Simulation summary

Within r²SCAN, Ni2BeSi2 (space group P-3m1, No. 164) is found to have a perceptual lightness L* of 70, a CIELAB red-green coordinate a* of 2, a b* value of -6 and a C* (CIELAB color) of 6.

Within r²SCAN+U, TlPb2PuCl8 (space group P2/m) is found to have a closest Pu–Cl contact distance of 2.72 angstrom, a closest Pb–Cl contact distance of 2.82 angstrom and a closest Tl–Cl contact distance of 3.12 angstrom.